Simulation summary

[r²SCAN] Mg2Pb, (110)-cut slab, t ≈ 10 Å, outermost Pb atoms replaced with Cd: calculated band gap = 0.00 eV
[PBEsol] SnSi3Ge4 (I-42m): calculated band gap = 0.42 eV
[PBEsol] Ta3B2, (100)-cut slab, t ≈ 9 Å, outermost Ta atoms replaced with V: calculated band gap = 0.00 eV
[LDA] H4NF-I: calculated band gap = 6.07 eV
[PBEsol] (010) HfMoAs4 surface (Cm), slab thickness = 5.0 Å: calculated band gap = 0.00 eV
[LDA (VWN)] (110) B2 ScRu surface, slab thickness = 11.2 Å: calculated band gap = 0.00 eV
[HSEsol] SnSi2Ge2 (Cm): calculated band gap = 0.75 eV
[PBE] (11-20) SiGe surface (R3m), slab thickness 13.9 Å, H-passivated: calculated band gap = 0.83 eV; vs experiment: Si0.5Ge0.5 (alloy, amorphous): optical gap 1.43 eV (film, hydrogenated a-Si,Ge:H, about 50 at.% Ge, magnetron sputtered, Tauc plot)
[PBEsol+D3(BJ)] (010) Li2GaAlO4 surface (C2/m), slab thickness = 7.2 Å: calculated band gap = 2.55 eV
[HSE06@PBE] InAlPAs (P3m1), (11-20) surface, 8.2 Å film: calculated band gap = 2.08 eV
[PBEsol] (100) TaMnGe4 surface (C2/m), slab thickness = 12.2 Å: calculated band gap = 0.00 eV
[LAK] Bi2Br3I3, 2D slab: calculated band gap = 3.17 eV
[HSE06@PBE] HfSn2Se6 (C2/m): calculated band gap = 0.67 eV
[HSE06] Ge2BiSbTe5 (Cm), (010) surface, 12.1 Å film: calculated band gap = 1.02 eV
[HSE06@PBE] InGaS2 (R3m), 2D slab, 1L nanosheet: calculated band gap = 2.83 eV
[HSE06@PBE] TaNbO5 (Pmn21): calculated band gap = 4.07 eV